SnNiLi$_2$O$_4$ [P2/m] was studied in r2SCAN meta-GGA, where its heat of formation equals -1.8 eV per atom.

Pb$_4$NiCs [I4/mcm] was studied in r2SCAN meta-GGA, where its heat of formation equals -0.1 eV per atom.

Within r2SCAN meta-GGA, RuSe$_2$ (ruthenium diselenide) [Pa$\bar{3}$] is found to have a heat of formation of -0.5 eV per atom. When it is measured, the formation enthalpy is -175.3 kJ/mol, or -0.6056 eV/atom (298.15 K, weighted average of second- and third-law evaluations, selenium vapour pressure).

Ge$_7$Te$_8$ [P$\bar{3}$m1] was studied in r2SCAN meta-GGA, where its heat of formation equals 0.0 eV per atom.

BiDy$_3$K$_4$S$_8$ [R$\bar{3}$m] was studied in r2SCAN meta-GGA, where its heat of formation equals -1.9 eV per atom.

Within r2SCAN+rVV10, W$_2$TaHg$_3$S$_6$ [Pmc2$_1$] is found to have a heat of formation of -0.8 eV per atom.

Be$_3$SiAs$_2$Te$_2$ [P$\bar{4}$m2] was studied in r2SCAN+rVV10, where its heat of formation equals -0.4 eV per atom.

RuFeSi$_2$ [Fm$\bar{3}$m] was studied in r2SCAN meta-GGA, where its heat of formation equals -0.4 eV per atom.